1. gas-phase dissociative ionization e⁻ + Hf(iPr)(NMe2)3 → Hf(NMe2)3 + iPr⁺ + 2 e⁻: B2GP-PLYP-D3(BJ)//ωB97X-D3(BJ) (remark: not checked against measurements) thermochemical threshold energy at 0 K 10.41 eV
2. Si-Si + 2H complex at a regular bond near the Si$_4$O$_5$N$_2$/Si(001) interface, 0.1 Å into the amorphous Si4O5N2 from interface 2: hybrid DFT (HSE06) (remark: one site in one model; the passivant doesn't stay bonded at the defect; the defect moves or rebonds away from this site) net spin moment (charge state +2) 0.00 μB
3. amorphous InZnO_x (In/Zn = 1/2), Zn atom (bonded to 4 O at 1.99 to 2.10 Å), defect-free, quenched sample 4: DFT (r2SCAN) (remark: such values missed their lab check; a learned potential made the glass) quadrupole coupling C_Q of ⁶⁷Zn 20.7 MHz, field-gradient asymmetry η 0.53
4. gaseous Al(OEt)3, name: triethoxoaluminium: CCSD(T)//ωB97X-D3(BJ) (remark: not checked against measurements) vertical ionization energy 10.31 eV, adiabatic ionization energy 9.50 eV, adiabatic electron affinity 0.17 eV, anion vertical detachment energy 1.30 eV
5. amorphous SiO2 with 4.1 OH per nm², etch step (*O)2SiF2 + HF(g) + NH3(g) → (*O)SiF3 + *OH + NH3(g) (HF breaking the Si-O back bond, with NH3 as the proton's relay; once the site has reacted with 1 HF), at a site where one Si atom starts bonded to F at 1.57, F at 1.57, O at 1.61, O at 1.61 Å, 1.45 nm² cell: ωB97M-V//r2SCAN+rVV10 (remark: r2SCAN+rVV10 missed its lab check on barriers; a better way to the gas may need less; one patch of a glass that a learned potential made; one site of one small amorphous model; the surface is metastable, as it has a lower form) overall barrier (largest rise from any state to a later one, desorption included) 1.11 eV
6. V_O + 2H defect close to the HfO$_2$/Ge(001) interface, 0.4 Å into the amorphous HfO2 from interface 1, the upper (001) face of Ge against HfO2: DFT (r2SCAN) (remark: one site in one model; shallow levels aren't counted; the passivant doesn't stay bonded at the defect; includes a wider rearrangement of the stack) stable charge with the Fermi level at the VBM of Ge 2 e, stable charge with the Fermi level at the CBM of Ge 0.00 e
7. clean (0001) surface of ruthenium, surface Ru atom (bonded to 9 Ru, and to 2 C and Mo of the adsorbate; 0.1 Å above the adsorbate-free surface's top heavy atom) beside intact adsorbed Mo(C6H6)2, coverage 0.99 per nm²: PBEsol ΔSCF on r2SCAN+rVV10 geometries (remark: its lab check passed, but had no case like this; partly dissociated, with a bond stretched by over 18%; at best metastable, as a reacted form is lower) core-level Ru 3d5/2 binding energy (from the Fermi level, calibrated to one measured line) 279.80 eV, core-level Ru 3d5/2 binding-energy shift (relative to the substrate's own line) -0.19 eV
8. F-containing As vacancy near the interface of Al$_2$O$_3$ on an As-terminated In$_{0.5}$Ga$_{0.5}$As(001) surface, 1.1 Å into the In0.5Ga0.5As from interface 1, the upper As-terminated (001) face of In0.5Ga0.5As against Al2O3: DFT (r2SCAN) (remark: one site in one model; not checked against measurements) binding energy (positive if bound) relative to a free F atom (charge +2 before and after) 6.19 eV, binding energy (positive if bound) relative to a free F atom (charge +1 before and after) 5.34 eV, binding energy (positive if bound) relative to a free F atom (charge 0 before and after) 5.88 eV, binding energy (positive if bound) relative to a free F atom (Fermi level at the VBM of In0.5Ga0.5As) 5.80 eV, binding energy (positive if bound) relative to a free F atom (Fermi level at mid-gap of In0.5Ga0.5As) 5.70 eV, binding energy (positive if bound) relative to a free F atom (Fermi level at the CBM of In0.5Ga0.5As) 5.60 eV
9. amorphous GaZnO_x (Ga/Zn = 1/2), Ga atom (bonded to 4 O; 3.47 Å from the defect) at an O vacancy (charge 0; the missing O was bonded to 2 Ga and 1 Zn; nearest metals Zn at 1.5 Å, Ga at 1.9 Å, Ga at 2.4 Å, Ga at 2.9 Å and Zn at 3.2 Å): DFT (r2SCAN) (remark: not checked against measurements; a learned potential made the glass; includes a lasting rearrangement of the glass; with the core hole its sign may differ) initial-state Ga 1s binding-energy shift (relative to its element's mean in the defect-free film) 0.08 eV, initial-state Ga 1s binding-energy shift (relative to the same atom without the defect) 0.12 eV
10. gaseous ZnC7H16O in the saturated vapor over solid Zn4(OCH2tBu)4(Et)4, molecular crystal, space group P42/n, 2 formula units per primitive cell: PBE0-D4//rev-vdW-DF2 (remark: the same calculation in rev-vdW-DF2 missed its lab check on differences between like compounds; melting and decomposition are ignored; this method overstates metal-organics' vapor pressures, on average over tenfold; a very soft mode may overstate the entropy and pressure) mole fraction (at the temperature where the vapor pressure is 1 Torr) 0.011
11. conversion of surface-bound cyclopentadienyl into surface-bound cyclo[CCHCHCHCH] and an adsorbed hydrogen atom on the Al/Ru-terminated (110) face of RuAl: harmonic transition-state theory on rev-vdW-DF2 (remark: this method missed its lab check on barriers) log10 of the forward rate constant in s⁻¹ (200 °C) 8.0, log10 of the forward rate constant in s⁻¹ (300 °C) 8.9, log10 of the forward rate constant in s⁻¹ (400 °C) 9.5, log10 of the backward rate constant in s⁻¹ (300 °C, per site at unit coverages) 8.4
12. one Ag atom inserted into an a-C:H network containing 36% hydrogen, Fermi level at mid-gap: HSE06 on r2SCAN geometries (remark: not checked against measurements; the glass is a bond-switching model; charge or spin leaves the guest in some cells; an electronic state is unsure) most stable charge state 0.00 e
13. Al$_3$Sc (Pm$\bar{3}$m), L12 structure, in tension along [211], other stresses relaxed: DFT (r2SCAN) (remark: not checked against measurements; approximate; only a few wavevectors were tested) true stress at the first instability (by a soft phonon) 13.9 GPa, engineering tensile strain at the first instability 15.3 %
14. TiSi$_2$O$_6$ (amorphous), one Kr atom, at one cell's bottleneck, in a ring of 1 Ti, 7 Si and 8 O atoms, centred 1.77 Å from the nearest atom of the undisturbed glass, closest contact Kr to O 2.76 Å: transition-state theory on r2SCAN+rVV10 (remark: not checked against measurements; a learned potential made the glass; uncertain by an order of magnitude or more; a real film may be far more permeable) log10 of the permeability in mol/(m s Pa) (that cell's, dilute gas, 25 °C) -44.6, log10 of the permeability in mol/(m s Pa) (that cell's, dilute gas, 200 °C) -33.5, log10 of the permeability in mol/(m s Pa) (that cell's, dilute gas, 400 °C) -27.8, log10 of the permeability in mol/(m s Pa) (that cell's, dilute gas, 900 °C) -22.1
15. OH-terminated m-ZrO$_2$($\bar{1}$11) (4.5 bridging OH nm⁻²), C atom (bonded to 3 H and Si; one of 3 alike) of intact adsorbed SiMe3(OMe), coverage 0.75 per nm²: r2SCAN+rVV10 (remark: a bond of the surface opens) bond length C-H 1.09 Å, bond length C-Si 1.87 Å, height above the adsorbate-free surface's top heavy atom 3.7 Å
16. clean (110) surface of molybdenum, band of the Mo-C stretch of CH3 bonded to Mo and Si (mixed with the skeletal bend at Si bonded to three C and three Mo; one mode per cell) at the reacting site before the step F* + SiMe3* → SiMe3F (earlier: SiMe3F dissociates at its bond to F), 1.1 nm² cell: r2SCAN+rVV10 (remark: not checked against measurements) infrared intensity (per cell, field normal to the surface) 5.7 km/mol
17. (10$\bar{1}$0) face of GaN with all outermost Ga singly NH$_2$-terminated and all outermost N singly H-terminated, reaction N-H* + SiH3(NiPr2) → N-SiH3* + HNiPr2 (first ligand exchange), 0.99 nm² cell: transition-state theory on HSE06-D3(BJ)//r2SCAN+rVV10 (remark: r2SCAN+rVV10 missed its lab check on barriers; a higher saddle may lie on the way) log10 of the rate constant of crossing the barrier in s⁻¹ (from the adsorbed state, 100 °C) 0.5, log10 of the rate constant of crossing the barrier in s⁻¹ (from the adsorbed state, 200 °C) 2.8, log10 of the rate constant of crossing the barrier in s⁻¹ (from the adsorbed state, 300 °C) 4.3, log10 of the rate constant of crossing the barrier in s⁻¹ (from the adsorbed state, 400 °C) 5.3
18. α-Al$_2$O$_3$, Si at the Al position (Si$_\text{Al}$), net spin 1 μB at charge 0 and 0 μB at charge -1, in a metastable form at charge 0: DD-r2SCAN + one-dimensional multiphonon theory with HSE06 coupling (remark: it has rearranged away from the named sites; one charge is never the lowest (negative U); such values missed their lab check badly, and real capture can be far faster) direct multiphonon capture cross-section at 300 K (electron capture at charge 0) 1e-14 cm²
19. near-interfacial C_i defect in an a-HfO$_2$/a-InGaZn$_4$O$_7$ stack, 1.1 Å into the amorphous InGaZn4O7 from interface 2, bonded to 3 O at charge +4, bonded to 1 In + 2 O at charge 0, Fermi level at the VBM of amorphous InGaZn4O7, against graphite: hybrid DFT (HSE06) (remark: one site in one model; not converged with the cell's size; an unsure charge correction; its depth differs with its charge; not checked against measurements) formation energy (charge +4) -9.66 eV
20. interstitial H inside the layer in free-standing monolayer 1T-ZrSe2: hybrid DFT (HSE06) (remark: depends on the cell's size; the same atoms are lower as another defect; not checked against measurements) binding energy of the free neutral atom to the sheet (positive if bound) 0.70 eV
21. reaction Ir(Me-amd)(CO)2* → Ir(CO)2* + Me-amd* on Ir(111) precovered with 7.4 O per nm², 1.61 nm² cell, Me-amd: N,N'-dimethylacetamidinate: r2SCAN+rVV10//rev-vdW-DF2 (remark: the same calculation in rev-vdW-DF2 missed its lab check on clean surfaces' barriers; DFT didn't follow the whole path; it binds differently on the clean surface) energy of the transition state less that on the clean surface, both relative to the gas 1.73 eV
22. ZrO$_2$ (polar orthorhombic, No. 29) doped with Sc and V on 9.38% and 9.38% of the cation sites respectively, stress-free, one quasi-random Zr26Sc3V3O64 cell: DFT-LDA (remark: not checked against measurements) computed band gap (counting any defect levels) 1.8 eV
23. interstitial H close to the interface of HfO$_2$ on the Ga-terminated (001) surface of GaAs, 2.5 Å into the GaAs from interface 2, the lower cation-terminated (001) face of GaAs against HfO2, bonded to 1 As at charge +1, bonded to 1 Ga at charge -1: HISS (remark: one site in one model; a metastable level in HSE06; its depth differs with its charge; the same calculation in HSE06 missed its lab check) transition level above valence band of GaAs (0/-1) 1.01 eV
24. Ta2N (P-31m), Sc migration by the vacancy mechanism, on Ta's site, paired with a vacancy of Ta: DFT (r2SCAN) Bader charge of Sc (at the transition state) 1.50 e, magnetic moment of Sc (at the transition state) 0 μB, relaxation volume (at the transition state) 0.9 Å³, shortest Sc-N distance (at the transition state) 2.19 Å